formula, case, method, remark, valence band maximum relative to the vacuum above (at 0.33 of the way from Γ to M) [eV], share of the valence band maximum on layer 1 from the bottom [%], share of the valence band maximum on layer 2 from the bottom [%], share of the valence band maximum on layer 3 from the bottom [%], conduction band minimum relative to the vacuum above (at Γ) [eV], share of the conduction band minimum on layer 1 from the bottom [%]
"stack of α-In2Se3-type Ga2Se3 (fourfold side down), α-In2Se3-type Ga2Se3 (fourfold side up) and α-In2Se3-type Ga2Se3 (fourfold side up) (bottom to top) in AbBcA BaCcB CbAaC stacking", "registry given bottom first, anions in caps", rev-vdW-DF2 with spin-orbit coupling, "not checked against measurements; rough, as the gap is nearly or fully closed", -4.192, 56, 44, 0.00, -4.165, 2